Calculated properties

formula; space group; system; method; result
MgTi2Ir2Co2Al; P-4m2; -; r2SCAN; "length of lattice vector a 4.262 Å; unit cell dimension c 6.031 Å"
Ga3Al2As5; I-4m2; Si substituting for Ga (site 2 of 2), 1 in 9; r2SCAN; "length of lattice vector a 4.024 Å; unit cell dimension c 28.21 Å; mean dopant–neighbour distance over the 4 closest atoms 2.401 Å; relative change in volume per atom 0.095 %"
(010) ZrTiMo2C4 surface; C2/m; 4.6-Å-thick slab; v2-sregTM; WF 4.03 eV
In3Ga5P4As4; Cm; -; HSE06; "hole effective mass (harmonic mean over directions) 0.212 mₑ; mixing enthalpy with respect to Pmc21 In2PAs and Pmc21 Ga2PAs 27.28 meV/atom"